DFT results

Calculations on PtSnSe in Pca21 with GLLB-SC yield a calculated ΔEg (smallest vertical gap minus band gap, GLLB-SC) of 0.30 eV.